Crystal  Space group  Case  Functional  Strain perpendicular to the (0001) plane [%]
MgRh6P4  P-6m2  +1% biaxial strain in the (0001) plane  r²SCAN  -1.203
Fe₂GeSi  P6̄m2  +1% (0001) biaxial strain  GGA-PBEsol  -0.628